Task: estimate the r²SCAN result for orthorhombic Ta-Mo-Mn compound Ta6Mo5Mn (space group Immm).
Answer: heat of formation -0.16 eV/atom

Task: estimate the r²SCAN result for RbUNbO6 (space group Imma).
Answer: heat of formation -2.97 eV/atom